Within r²SCAN on r²SCAN+rVV10 geometries, a surface Al atom (bonded to 6 Ni and 4 Al, and to O and C of the adsorbate; 0.1 Å above the adsorbate-free surface's top heavy atom) beside reacted Cr(CO)6 (split into C5CrO5 (on Al and Ni) and CO (on Ni)) on NiAl(110) (clean surface) (1.08 nm⁻² coverage) (remark: other products may be lower) is found to have a Bader charge of Al (ground state) of 2.05 e and a Bader charge of Al (with the core hole, counting its charge) of 1.08 e.

Slip by 1/2[1-11] on (110) in RuTi (space group Pm-3m) was studied in RPBE on r²SCAN geometries (remark: not checked against measurements), where its unstable stacking fault energy (relaxed only along the normal) equals 1648 mJ/m² and its fault energy after the whole slip (relaxed only along the normal) equals 1201 mJ/m².